Simulation summary

Compound  Case  Method  Remark  Effective electrode screening length (λ_eff) [Å]
a shorted capacitor of polar (Pca21) ZrO2 (001) between Ti-ended TiN(111) electrodes  8 cation planes thick, rock-salt TiN strained to fit the film, abrupt single-domain model, polarization counted from cubic fluorite, with 1 O removed for each outermost cation at its top interface, at the top electrode  r2SCAN+rVV10  this method missed its lab check; a band edge is near the Fermi level in r2SCAN+rVV10, so carriers may spill into the film; includes any change in the interface's bonding  0.106
a shorted capacitor of tetragonal (P4mm) PbTiO3 (001) between VN(001) electrodes  16 cation planes thick, ending in TiO2 below and PbO above, rock-salt VN strained to fit the film, abrupt single-domain model, at the top electrode  r2SCAN+rVV10  this method missed its lab check; the electrode is strained by up to 5.3%; sensitive to spin; carriers spilled into the film in r2SCAN+rVV10, so barriers and fields reflect a pinned band edge, not the interface; sensitive to the k-mesh; includes any change in the interface's bonding  -0.003